## Ca2InGaAs2 (P4mm), at 3 GPa
DFT-LDA results
atomic volume: 23 Å3/atom

## CdZn2Se2Te (P3m1)
TASK results
hole eff. mass (directional harmonic avg.): 0.350 m_e

## Ti4SbN2S (P-6m2, no. 187)
optB88-vdW results
density of electronic states g(E) within roughly 0.2 eV on either side of the Fermi level: 0.523 states/eV per atom

## Mn4PdCo3 (Im-3m, no. 229)
DFT-LDA results
net spin moment: 2.1 μ_B/atom

## AuK5I2Br2 (Cm, no. 8)
BLYP results
remark: doubtful
effective mass of electrons: 0.93 m_e

## Ag3Ir (Cmmm, no. 65)
GGA-PBEsol results
electrical resistivity at 300 K: 15 μΩ·cm

## Mg2NaRbP2 (P4mm, no. 99)
PBEsol+D3(BJ) results
hole eff. mass (directional harmonic avg.): 0.681 m_e

## GaCuLa (Imm2, no. 44)
PET-OMat-S (machine-learned potential) results
atomic volume: 22 Å3/atom

## BaGaAlTe4 (P4/nbm)
PET-OMat-S+D3(BJ) (machine-learned potential) results
enthalpy of formation: -0.8 eV atom⁻¹

## Re9CN2 (P-62m, no. 189)
RPA@r2SCAN results
enthalpy of formation: 0.0 eV atom⁻¹

## Cd3MgSeTeS2 (Amm2, no. 38)
DFT-LDA results
hole eff. mass (directional harmonic avg.): 0.285 m_e
Hill-averaged shear modulus G_H: 16.34 GPa
E_VRH: 44.70 GPa
frequency of the highest optical mode at Γ in the computed cell: 350.1 1/cm
excess enthalpy over a mechanical mixture of Amm2 MgCd3SeTe3 and Amm2 MgCd3SeS3: 29.11 meV/atom
Poisson's ratio (Voigt–Reuss–Hill average): 0.368

## CuRhTi (C2/c, no. 15)
rev-vdW-DF2 results
density of electronic states g(E) within roughly 0.2 eV on either side of the Fermi level: 0.508 states/eV per atom